DFT results

At the r²SCAN level, IrPt10Rh in #12 shows a minimum first-shell distance around Ir of 2.750 angstrom and a d_max from Ir to its first coordination shell of 2.771 angstrom. At the r²SCAN level, BaIrO6Rh in #149 (uniaxial [0001] strain of +1%) (remark: doubtful) shows a minimum first-shell distance around Ir of 1.928 angstrom and a d_max from Ir to its first coordination shell of 1.928 angstrom.